Na4Au2BiSb (space group Amm2, No. 38), 121Sb Mössbauer spectroscopy
functional: r²SCAN+rVV10
isomer shift against InSb (Sb): 0.75 mm/s
quadrupole coupling (Sb): 6.27 mm/s
field gradient Vzz (Sb): -14.3 ×10²¹ V/m²
field gradient's asymmetry (Sb): 0.28

Zr5Ga2Sb (space group I4/mcm), 121Sb Mössbauer spectrum
functional: r²SCAN
isomer shift against InSb (Sb): 2.37 mm/s
quadrupole coupling (Sb): -1.28 mm/s
field gradient Vzz (Sb): 2.92 ×10²¹ V/m²
field gradient's asymmetry (Sb): 0.00

lithium thioantimonite (space group Pna2_1, No. 33), 121Sb Mössbauer spectroscopy
functional: r²SCAN
isomer shift against InSb (Sb): -3.70 mm/s
quadrupole coupling (Sb): 11.23 mm/s
field gradient Vzz (Sb): -25.6 ×10²¹ V/m²
field gradient's asymmetry (Sb): 0.11

Ba2ZnSb (space group Amm2, No. 38), 121Sb Mössbauer spectroscopy
functional: r²SCAN+rVV10
isomer shift against InSb (Sb): 0.96 mm/s
quadrupole coupling (Sb): 4.83 mm/s
field gradient Vzz (Sb): -11.0 ×10²¹ V/m²
field gradient's asymmetry (Sb): 0.52

Ba6BiSb2As (space group P2_1/c, No. 14), 121Sb Mössbauer spectroscopy
functional: r²SCAN+rVV10
isomer shift against InSb (Sb): 0.85 mm/s
quadrupole coupling (Sb): 3.00 mm/s
field gradient Vzz (Sb): -6.83 ×10²¹ V/m²
field gradient's asymmetry (Sb): 0.61

Au8Zn2Sb (space group C2/m, No. 12), 121Sb Mössbauer spectroscopy
functional: r²SCAN
isomer shift against InSb (Sb): -3.29 mm/s
quadrupole coupling (Sb): -2.37 mm/s
field gradient Vzz (Sb): 5.41 ×10²¹ V/m²
field gradient's asymmetry (Sb): 0.51

CaLaPd5Sb2 (space group P4/mmm, No. 123), 121Sb Mössbauer spectroscopy
functional: r²SCAN
isomer shift against InSb (Sb): 1.94 mm/s
quadrupole coupling (Sb): -9.32 mm/s
field gradient Vzz (Sb): 21.3 ×10²¹ V/m²
field gradient's asymmetry (Sb): 0.00

Ti10CoSnSb4 (space group I422, No. 97), 121Sb Mössbauer spectroscopy
functional: r²SCAN
isomer shift against InSb (Sb): 2.25 mm/s
quadrupole coupling (Sb): -5.68 mm/s
field gradient Vzz (Sb): 12.9 ×10²¹ V/m²
field gradient's asymmetry (Sb): 0.70

VGeSb (space group P4/nmm, No. 129), 121Sb Mössbauer spectroscopy
functional: r²SCAN
isomer shift against InSb (Sb): 0.20 mm/s
quadrupole coupling (Sb): -2.01 mm/s
field gradient Vzz (Sb): 4.59 ×10²¹ V/m²
field gradient's asymmetry (Sb): 0.00

NbSiSb (space group P4/nmm, No. 129), 121Sb Mössbauer spectroscopy
functional: r²SCAN
isomer shift against InSb (Sb): 0.67 mm/s
quadrupole coupling (Sb): -3.91 mm/s
field gradient Vzz (Sb): 8.92 ×10²¹ V/m²
field gradient's asymmetry (Sb): 0.00

tin antimonide (space group Cmcm, No. 63), 121Sb Mössbauer spectroscopy
functional: r²SCAN+rVV10
isomer shift against InSb (Sb): -1.60 mm/s
quadrupole coupling (Sb): -6.25 mm/s
field gradient Vzz (Sb): 14.3 ×10²¹ V/m²
field gradient's asymmetry (Sb): 0.82

Ba8Sb3AsI4 (space group R-3m, No. 166), 121Sb Mössbauer spectroscopy
functional: r²SCAN+rVV10
isomer shift against InSb (Sb): 1.17 mm/s
quadrupole coupling (Sb): -2.07 mm/s
field gradient Vzz (Sb): 4.72 ×10²¹ V/m²
field gradient's asymmetry (Sb): 0.34